Computed values

## BaTiGeO<sub>5</sub> (space group C2/c)
r²SCAN results
V/N: 14 Å³ per atom

## HfSe<sub>2</sub> (space group P6<sub>3</sub>mc)
PBE results
V/N: 30 Å³ per atom

## LiAl<sub>2</sub>B<sub>6</sub> (space group R-3m)
PBE results
V/N: 8 Å³ per atom

## KLiSnAs<sub>2</sub> (space group I-4m2)
HSEsol results
V/N: 25 Å³ per atom

## Th<sub>2</sub>O(AsO<sub>4</sub>)<sub>2</sub> (space group C2/m)
PBE results
V/N: 18 Å³ per atom

## KTaS<sub>3</sub> (space group Cmc2<sub>1</sub>)
r²SCAN results
V/N: 26 Å³ per atom

## Ta<sub>4</sub>RuC<sub>3</sub> (space group R-3m)
r²SCAN results
V/N: 12 Å³ per atom

## CaSc<sub>2</sub>ThO<sub>6</sub> (space group Pmn2<sub>1</sub>)
r²SCAN results
V/N: 13 Å³ per atom